Computed values

Compound  Case  Method  Hirshfeld charge of the C atom (in the second atomic layer) [e]
clean Si(001)-2×1, calculated in a cell of four dimers  neutral C atom on Si's site, simulation cell of area 1.18 nm²  r²SCAN+rVV10  -0.27